MnMgF4 (Cmmm, No. 65) by PET-OMat-S (machine-learned potential) => shear modulus (Hill average) 33.72 GPa, Young's modulus (Hill average) 89.54 GPa, Poisson's ratio (Hill average) 0.328, longitudinal speed of sound in a polycrystal 6.206 km/s, transverse speed of sound in a polycrystal 3.142 km/s, elastic Debye temperature 450.9 K
AlInCu2 (P2/m) by SevenNet-l3i5 (machine-learned potential) (remark: doubtful: it relaxed to a cell whose proportions differ from the given one's by over 8%) => shear modulus (Hill average) 22.85 GPa, Young's modulus (Hill average) 63.23 GPa, Poisson's ratio (Hill average) 0.384, longitudinal speed of sound in a polycrystal 4.122 km/s, transverse speed of sound in a polycrystal 1.791 km/s, elastic Debye temperature 240.7 K
ordered ScGa0.5Al0.5O3 (P-6m2, No. 187) by SevenNet-l3i5 (machine-learned potential) => shear modulus (Hill average) 85.61 GPa, Young's modulus (Hill average) 222.7 GPa, elastic constant C11 287.5 GPa, elastic constant C12 143.6 GPa, elastic constant C13 136.8 GPa, elastic constant C33 267.2 GPa
Li2Fe2CS (P4mm) by MACE-MPA-0 (machine-learned potential) => shear modulus (Hill average) 37.95 GPa, Young's modulus (Hill average) 94.09 GPa, elastic constant C11 215.4 GPa, elastic constant C12 55.65 GPa, elastic constant C13 31.66 GPa, elastic constant C33 42.46 GPa
ZrS2 (Pca21) by PET-OMAD-S (machine-learned potential) => shear modulus (Hill average) 40.05 GPa, Young's modulus (Hill average) 104.9 GPa, energy relative to the Fm-3m structure -161.6 meV/atom, Poisson's ratio (Hill average) 0.310, longitudinal speed of sound in a polycrystal 5.735 km/s, transverse speed of sound in a polycrystal 3.011 km/s
CaCNi3 (Pm-3m, No. 221) by MACE-MPA-0 (machine-learned potential) => shear modulus (Hill average) 40.62 GPa, Young's modulus (Hill average) 111.6 GPa, elastic constant C11 240.0 GPa, elastic constant C12 101.5 GPa, elastic constant C44 27.99 GPa, Poisson's ratio (Hill average) 0.374
Sn3SrBa2O9 (P-3m1, No. 164) by MACE-MPA-0 (machine-learned potential) => shear modulus (Hill average) 83.12 GPa, Young's modulus (Hill average) 206.8 GPa, Poisson's ratio (Hill average) 0.244, longitudinal speed of sound in a polycrystal 6.083 km/s, transverse speed of sound in a polycrystal 3.540 km/s, elastic Debye temperature 480.7 K
NbCoSc2O6 (C2/m, No. 12) by SevenNet-l3i5 (machine-learned potential) => shear modulus (Hill average) 37.47 GPa, Young's modulus (Hill average) 98.55 GPa, Poisson's ratio (Hill average) 0.315, longitudinal speed of sound in a polycrystal 5.562 km/s, transverse speed of sound in a polycrystal 2.890 km/s, elastic Debye temperature 414.9 K